Simulation summary

Crystal; System; Theory; Remark; Result
OH-covered a-SiO2 with 4.1 OH nm⁻²; "reaction O-H* + O-AlBr2* → (O)2AlBr* + HBr (later ligand exchange; following O-H* + AlBr3 → O-AlBr2* + HBr; the grafted Al is bonded to one O and one OH of the surface), 1.45 nm² surface cell"; rev-vdW-DF2//r²SCAN+rVV10; "r2SCAN+rVV10 missed its lab check on barriers; one patch of a glass that a learned potential made"; barrier height 1.26 eV
unpassivated Ge(100) p(2×2) surface with buckled dimers; reaction Ti(OiPr)4 → Ti(OiPr)3* + OiPr* (dissociative adsorption), 1.28 nm² surface cell; r²SCAN+rVV10; "this method missed its lab check on barriers; a lower path may exist; crowded by its periodic images"; "transition-state energy relative to the adsorbed state 0.23 eV; E_TS − E(separated reactants) -1.63 eV; barrier for the reverse reaction 0.11 eV; overall energy barrier (largest rise from any state to a later one) 0.23 eV"
amorphous GeS2 network; reaction Ge-S + NH3 → Ge-NH2 + H-S of one molecule with one Ge-S bond, averaged over 3 representative bonds; PBE0-D3(BJ) on r²SCAN+rVV10 geometries; "barely checked against measurements; a learned potential made the glass; probably about 0.2 eV too low, to judge by coupled cluster on molecules; at some sites a higher saddle may lie on the way; at some sites it includes the molecule's move from another atom, where it may react more easily"; reaction barrier measured from the molecule's most stable state beside the bond 1.29 eV
Si(100)-(2×1) surface with every surface dimer terminated by one Cl per atom; "etch step (*Si)SiCl3 + *Si-Cl → *Si-*Si + SiCl4(g), where the two that stay were already bonded before the step (SiCl4 leaving, with a neighbour's Cl; once the site has reacted with 2 Cl2; Ge in place of one of the site's Si neighbours), 1.18 nm² surface cell"; rev-vdW-DF2//r²SCAN+rVV10; "r2SCAN+rVV10 missed its lab check on barriers; includes the strain of a crowded layer; other bonds change too"; "E_a from an intermediate 0.49 eV; backward barrier from the adsorbed product state 1.52 eV"
amorphous Si3N4 functionalized with NH2 (4.3/nm²) and NH (4.3/nm²); etch step (*N)2(*NH)SiF + H2O(g) → (*N)2SiF(OH)···*NH2 (H2O adding across the Si-N back bond (to *NH)), Si with F at 1.61 Å and N at 1.70, 1.78 and 1.82 Å in the initial state, 1.16 nm² per cell; HSE06-D3(BJ)//r²SCAN+rVV10; "r2SCAN+rVV10 missed its lab check on barriers; its edge-sharing tetrahedra may be unusually reactive; one patch of a glass that a learned potential made; one site of one small amorphous model; the surface is metastable, as it has a lower form"; "intrinsic activation barrier (referenced to the adsorbed reactants) 2.34 eV; energy of the transition state with respect to the infinitely separated reactants 1.67 eV"
clean GaN(10-10); "reaction B(C2H5)3(g) → B(C2H5)2* + C2H5* (dissociative adsorption; B(C2H5)2 goes to the N atom and C2H5 to the Ga atom) at two top atoms that face each other across a trough (bare Ga and bare N), 1.32 nm² cell"; r²SCAN+rVV10; this method missed its lab check on barriers; "transition-state energy relative to the adsorbed state 0.55 eV; E_TS − E(separated reactants) -1.09 eV; barrier for the reverse reaction 0.79 eV; overall energy barrier (largest rise from any state to a later one) 0.55 eV"
β-ZrF4(100) with one extra ZrF4 unit; ligand transfer F* + Si(CH3)3(NMe2) → NMe2* + SiF(CH3)3, which hands NMe2 to the added Zr atom (originally bonded to 6 F), 1.54 nm² surface cell; HSE06-D3(BJ)//r²SCAN+rVV10; "r2SCAN+rVV10 missed its lab check on barriers; a lower path may exist"; "ΔE‡ relative to the adsorbed state 1.15 eV; E_TS − E_separated reactants -0.17 eV; backward barrier from the adsorbed product state 0.99 eV; overall barrier including desorption (largest rise from any state to a later one) 1.15 eV"